Calculated properties

| crystal | system | functional | remark | result |
|---|---|---|---|---|
| reaction C2* → 2 C* on Mo(110) precovered with 10.7 O per nm² | supercell area of 1.12 nm² | RPBE//rev-vdW-DF2 | the layer has a lower arrangement that the search missed; the layer rearranges into a higher form than its reference, and a lower one may exist | E$_{a}$ of the reverse step, with the products adsorbed apart as the reference 2.30 eV; transition-state destabilization relative to the clean surface, both energies referenced to the gas (positive = less stable) 1.30 eV |
| breakdown of RuCl2(CO)2* into RuCl2(CO)* and CO* on an Ru(0001) surface carrying a preadsorbed N layer of 5.9 atoms per nm² | cell cross-section 1.02 nm^2 | r2SCAN+rVV10//rev-vdW-DF2 | the same calculation in rev-vdW-DF2 missed its lab check on clean surfaces' barriers; the layer rearranges into a higher form than its reference, and a lower one may exist; the barrier may be too high, as the path starts above the reactants' lowest state; the saddle has no imaginary mode on a rigid slab | E$_{a}$ of the reverse step, with the products adsorbed apart as the reference 1.36 eV |
| breaking of the H–O bond of surface-bound OH, giving H* and O*, on Rh(111) predosed to 9.9 O per nm² | supercell area of 1.01 nm² | optB88-vdW//rev-vdW-DF2 | the same calculation in rev-vdW-DF2 missed its lab check on clean surfaces' barriers; the layer rearranges into a higher form than its reference, and a lower one may exist; the search may have missed a lower arrangement of the layer; the products may have a lower form, or attract | E$_{a}$ of the reverse step, with the products adsorbed apart as the reference 0.63 eV |
| the reaction HCl* → Cl* + H* on Si-terminated tetragonal MoSi2(112) precovered with 8.1 Cl per nm² | 1.24 nm² cell | rev-vdW-DF2 | this method missed its lab check on clean surfaces' barriers; the surface itself rearranges; the layer has a lower arrangement that the search missed; counts from the reactant's rearranged layer; the top may be too high, as its layer is in a higher form than the reactant's; may include a further rebuilding of the surface | E$_{a}$ of the reverse step, with the products adsorbed apart as the reference 1.12 eV |